4H-SiC (space group P63mc), In on C's site, 4H polytype, hexagonal (h) C site, charge +2, 3 unpaired electrons, no free-carrier scattering, averaged over directions / PBEsol (partly with r²SCAN force constants) + T-matrix and Boltzmann transport (remark: the same calculation in r2SCAN missed its lab check on dopants that give free carriers; the defect's scattering is probably a little low; leaves out scattering by the defect's spin or reorientation; rough, as it's largely extrapolated to long waves; from a small supercell, whose images affect the defect strongly) / lattice thermal conductivity κ_L (300 K, 1e21 defects/cm³): 38.7 W/mK